{"compound": "diamond cubic Si", "space_group": "Fd-3m", "system": "Y on Si's site, net spin 1 μB at charge 0 and 0 μB at charge -1", "method": "r²SCAN", "remark": "such energies were too low in their lab check", "vertical photoluminescence energy for electron capture at charge 0 [eV]": 0.25, "vertical optical ionization energy, electron to the conduction band, initial charge state -1 [eV]": 0.56, "vertical emission energy for radiative hole capture at charge state -1 [eV]": 0.21, "E_abs for hole photoemission to the valence band from q = 0 (vertical) [eV]": 0.52}
{"compound": "monoclinic hafnium oxide", "system": "La-on-Hf substitution paired with a vacant O site, at the O site with 3 Hf neighbors (average distance 2.08 Å), spin moment 0 μB in the +1 charge state and 1 μB in the 0 charge state", "method": "HISS", "remark": "such values missed their lab check", "vertical photoluminescence energy for electron capture at charge +1 [eV]": 0.64, "vertical optical ionization energy, electron to the conduction band, initial charge state 0 [eV]": 3.32}
{"compound": "β-silicon nitride", "system": "Re-on-Si substitution, total spin moment of 1 μB in the -2 charge state and 0 μB in the -3 charge state", "method": "HISS", "remark": "one charge is never the lowest (negative U); such values missed their lab check", "vertical photoluminescence energy for electron capture at charge -2 [eV]": 1.47, "vertical optical ionization energy, electron to the conduction band, initial charge state -3 [eV]": 3.35, "vertical emission energy for radiative hole capture at charge state -3 [eV]": 3.28, "E_abs for hole photoemission to the valence band from q = -2 (vertical) [eV]": 5.15}
{"compound": "quartz (silica)", "space_group": "P3₂21, trigonal", "system": "vacant Si site, total magnetic moment 0 μB for q = 0 and 1 μB for q = -1, metastable configuration at q = 0", "method": "r²SCAN", "remark": "may be a broken-symmetry spin state; one charge is never the lowest (negative U); such energies were too low in their lab check", "vertical photoluminescence energy for electron capture at charge 0 [eV]": 2.94, "vertical optical ionization energy, electron to the conduction band, initial charge state -1 [eV]": 5.58, "vertical emission energy for radiative hole capture at charge state -1 [eV]": 1.03, "E_abs for hole photoemission to the valence band from q = 0 (vertical) [eV]": 3.67}
{"compound": "4H-silicon carbide", "system": "Mo-on-Si substitution, at a cubic (k) Si lattice site, total spin moment 0 μB in the +2 charge state and 1 μB in the +1 charge state", "method": "DD-r2SCAN", "remark": "such values missed their lab check", "vertical photoluminescence energy for electron capture at charge +2 [eV]": 2.52, "vertical optical ionization energy, electron to the conduction band, initial charge state +1 [eV]": 3.20, "vertical emission energy for radiative hole capture at charge state +1 [eV]": 0.31, "E_abs for hole photoemission to the valence band from q = +2 (vertical) [eV]": 0.98}